DFT results

1. tetragonal KNaPbN2 (P-4m2), uniaxial [110] strain of +1.5%, laterally clamped: DFT (PBE) uniaxial stress σ (positive in tension) 1.443 GPa